Computed values

Formula  Symmetry  Case  Functional  Result
RhV15  Pm-3m  W substitutional on vanadium (W_{V}) (site 4 of 4), substitution level 1/30  r2SCAN+SOC  mean density of states in a window of roughly ±0.4 eV centred on EF 1.333 states/eV per atom
Co4NiAg3  Cmmm  -  PBEsol  density 10.02 g/cm³; avg. NN distance rNN 2.565 Å; unit cell dimension a 7.376 Å; b 7.701 Å; length of lattice vector c 3.605 Å; average nearest-neighbor distance around Ni (CN = 12) 2.595 Å